detailed balance with unit sticking on optB88-vdW//rev-vdW-DF2 run on CH4 adsorbed on Si-terminated IrSi(011) (axes b < a < c) (remark: the same calculation in rev-vdW-DF2 missed its lab check on binding energies) finished: log10 of the desorption rate constant in s⁻¹ (200 °C) = 10.8, log10 of the desorption rate constant in s⁻¹ (300 °C) = 11.0, log10 of the desorption rate constant in s⁻¹ (400 °C) = 11.1
detailed balance with unit sticking on r2SCAN+rVV10//rev-vdW-DF2 run on BH2OC(CH3)(CHC(CH3)(O)) on the (110) surface of molybdenum (remark: the same calculation in rev-vdW-DF2 missed its lab check on binding energies) finished: log10 of the desorption rate constant in s⁻¹ (200 °C) = -22.0, log10 of the desorption rate constant in s⁻¹ (300 °C) = -14.6, log10 of the desorption rate constant in s⁻¹ (400 °C) = -9.5
detailed balance with unit sticking on rev-vdW-DF2 run on [CH3][N]1[SiH]2[N]([CH3])[C]12[CH3] adsorbed on Ir(111) (remark: this method missed its lab check on binding energies; a pose with a barely broken bond is lower; some starts fell apart, so it may be short-lived) finished: log10 of the desorption rate constant in s⁻¹ (200 °C) = -20.6, log10 of the desorption rate constant in s⁻¹ (300 °C) = -13.2, log10 of the desorption rate constant in s⁻¹ (400 °C) = -8.1
detailed balance with unit sticking on optB88-vdW//rev-vdW-DF2 run on CH3CH2CH3 adsorbed on Mo/Si-terminated tetragonal MoSi2(110) (remark: the same calculation in rev-vdW-DF2 missed its lab check on binding energies) finished: log10 of the desorption rate constant in s⁻¹ (200 °C) = 9.9, log10 of the desorption rate constant in s⁻¹ (300 °C) = 10.7, log10 of the desorption rate constant in s⁻¹ (400 °C) = 11.3
detailed balance with unit sticking on rev-vdW-DF2 run on Ru(tmm)(CO)3 adsorbed on Ru(0001), tmm: trimethylenemethane (remark: this method missed its lab check on binding energies; some starts fell apart, so it may be short-lived) finished: log10 of the desorption rate constant in s⁻¹ (200 °C) = -18.3, log10 of the desorption rate constant in s⁻¹ (300 °C) = -12.0, log10 of the desorption rate constant in s⁻¹ (400 °C) = -7.5
detailed balance with unit sticking on RPBE//rev-vdW-DF2 run on AlH3(N(CH3)3) adsorbed on Al-terminated γ-TiAl(110) (remark: the same calculation in rev-vdW-DF2 missed its lab check on binding energies) finished: log10 of the desorption rate constant in s⁻¹ (200 °C) = 7.4, log10 of the desorption rate constant in s⁻¹ (300 °C) = 9.2, log10 of the desorption rate constant in s⁻¹ (400 °C) = 10.4
detailed balance with unit sticking on r2SCAN+rVV10//rev-vdW-DF2 run on Al(C2H5)2(acac) on Al/Rh-terminated RhAl(110), acac: acetylacetonate (remark: the same calculation in rev-vdW-DF2 missed its lab check on binding energies) finished: log10 of the desorption rate constant in s⁻¹ (200 °C) = 0.1, log10 of the desorption rate constant in s⁻¹ (300 °C) = 3.8, log10 of the desorption rate constant in s⁻¹ (400 °C) = 6.3
detailed balance with unit sticking on r2SCAN+rVV10//rev-vdW-DF2 run on adsorbed N2 on Si–Ti-terminated C54-TiSi2(131) (lattice constants ordered a < b < c) (remark: the same calculation in rev-vdW-DF2 missed its lab check on binding energies) finished: log10 of the desorption rate constant in s⁻¹ (200 °C) = 8.3, log10 of the desorption rate constant in s⁻¹ (300 °C) = 9.7, log10 of the desorption rate constant in s⁻¹ (400 °C) = 10.6
detailed balance with unit sticking on r2SCAN+rVV10//rev-vdW-DF2 run on AlH2(CH3) adsorbed on Al-terminated Al3Ta(110) (remark: the same calculation in rev-vdW-DF2 missed its lab check on binding energies) finished: log10 of the desorption rate constant in s⁻¹ (200 °C) = -7.6, log10 of the desorption rate constant in s⁻¹ (300 °C) = -3.2, log10 of the desorption rate constant in s⁻¹ (400 °C) = -0.2
detailed balance with unit sticking on RPBE//rev-vdW-DF2 run on C2H4 adsorbed on Co/Si-terminated CoSi(100) (remark: the same calculation in rev-vdW-DF2 missed its lab check on binding energies) finished: log10 of the desorption rate constant in s⁻¹ (200 °C) = 9.6, log10 of the desorption rate constant in s⁻¹ (300 °C) = 10.8, log10 of the desorption rate constant in s⁻¹ (400 °C) = 11.5
detailed balance with unit sticking on r2SCAN+rVV10//rev-vdW-DF2 run on SiH4 adsorption on Ru/Si-terminated CsCl-type RuSi(110) (remark: the same calculation in rev-vdW-DF2 missed its lab check on binding energies; some starts fell apart, so it may be short-lived) finished: log10 of the desorption rate constant in s⁻¹ (200 °C) = -2.7, log10 of the desorption rate constant in s⁻¹ (300 °C) = 0.5, log10 of the desorption rate constant in s⁻¹ (400 °C) = 2.8
detailed balance with unit sticking on rev-vdW-DF2 run on AlH2I adsorbed on the Al-terminated θ-CuAl2(001) surface (remark: this method missed its lab check on binding energies) finished: log10 of the desorption rate constant in s⁻¹ (200 °C) = -2.4, log10 of the desorption rate constant in s⁻¹ (300 °C) = 1.0, log10 of the desorption rate constant in s⁻¹ (400 °C) = 3.4
detailed balance with unit sticking on optB88-vdW//rev-vdW-DF2 run on AlCl2I adsorbate on the Al/Sc-terminated Al3Sc(111) facet (remark: the same calculation in rev-vdW-DF2 missed its lab check on binding energies; some starts fell apart, so it may be short-lived) finished: log10 of the desorption rate constant in s⁻¹ (200 °C) = -6.0, log10 of the desorption rate constant in s⁻¹ (300 °C) = -2.1, log10 of the desorption rate constant in s⁻¹ (400 °C) = 0.6
detailed balance with unit sticking on r2SCAN+rVV10//rev-vdW-DF2 run on tmeda adsorbed on Ni/Si-terminated NiSi(111), tmeda: tetramethylethylenediamine (remark: the same calculation in rev-vdW-DF2 missed its lab check on binding energies) finished: log10 of the desorption rate constant in s⁻¹ (200 °C) = -0.4, log10 of the desorption rate constant in s⁻¹ (300 °C) = 2.9, log10 of the desorption rate constant in s⁻¹ (400 °C) = 5.3
detailed balance with unit sticking on r2SCAN+rVV10//rev-vdW-DF2 run on CH3I adsorbed on the Co(0001) surface (remark: the same calculation in rev-vdW-DF2 missed its lab check on binding energies) finished: log10 of the desorption rate constant in s⁻¹ (200 °C) = 4.1, log10 of the desorption rate constant in s⁻¹ (300 °C) = 5.9, log10 of the desorption rate constant in s⁻¹ (400 °C) = 7.1
detailed balance with unit sticking on optB88-vdW//rev-vdW-DF2 run on Ni(CH2CHCH2)2 adsorbate on the Al/Ni-terminated NiAl(110) facet (remark: the same calculation in rev-vdW-DF2 missed its lab check on binding energies) finished: log10 of the desorption rate constant in s⁻¹ (200 °C) = 7.5, log10 of the desorption rate constant in s⁻¹ (300 °C) = 9.3, log10 of the desorption rate constant in s⁻¹ (400 °C) = 10.5
detailed balance with unit sticking on RPBE//rev-vdW-DF2 run on WO2Br adsorbed on the W(110) surface (remark: the same calculation in rev-vdW-DF2 missed its lab check on binding energies) finished: log10 of the desorption rate constant in s⁻¹ (200 °C) = -22.4, log10 of the desorption rate constant in s⁻¹ (300 °C) = -15.2, log10 of the desorption rate constant in s⁻¹ (400 °C) = -10.2
detailed balance with unit sticking on rev-vdW-DF2 run on AlH2(acac) on Al/Co-terminated CoAl(110), acac: acetylacetonate (remark: this method missed its lab check on binding energies; some starts fell apart, so it may be short-lived) finished: log10 of the desorption rate constant in s⁻¹ (200 °C) = -18.6, log10 of the desorption rate constant in s⁻¹ (300 °C) = -12.3, log10 of the desorption rate constant in s⁻¹ (400 °C) = -7.8
detailed balance with unit sticking on rev-vdW-DF2 run on TaCl5(ads) on nitrogen-terminated ε-TaN(10-11) (remark: this method missed its lab check on binding energies) finished: log10 of the desorption rate constant in s⁻¹ (200 °C) = -25.9, log10 of the desorption rate constant in s⁻¹ (300 °C) = -18.3, log10 of the desorption rate constant in s⁻¹ (400 °C) = -13.1
detailed balance with unit sticking on r2SCAN+rVV10//rev-vdW-DF2 run on SiHBr3(ads) on HfSi(210) (Si-term., b < c < a) (remark: the same calculation in rev-vdW-DF2 missed its lab check on binding energies; some starts fell apart, so it may be short-lived) finished: log10 of the desorption rate constant in s⁻¹ (200 °C) = -4.7, log10 of the desorption rate constant in s⁻¹ (300 °C) = -1.0, log10 of the desorption rate constant in s⁻¹ (400 °C) = 1.5
detailed balance with unit sticking on r2SCAN+rVV10//rev-vdW-DF2 run on cyclo[C(CH2CH3)CH2CH2CH2CH](ads) on Rh(111) (remark: the same calculation in rev-vdW-DF2 missed its lab check on binding energies; the slab's lower magnetic state isn't used) finished: log10 of the desorption rate constant in s⁻¹ (200 °C) = -1.6, log10 of the desorption rate constant in s⁻¹ (300 °C) = 1.8, log10 of the desorption rate constant in s⁻¹ (400 °C) = 4.2
detailed balance with unit sticking on rev-vdW-DF2 run on SiCl2I2 on Si-terminated CoSi2(111) (remark: this method missed its lab check on binding energies) finished: log10 of the desorption rate constant in s⁻¹ (200 °C) = 11.8, log10 of the desorption rate constant in s⁻¹ (300 °C) = 12.7, log10 of the desorption rate constant in s⁻¹ (400 °C) = 13.3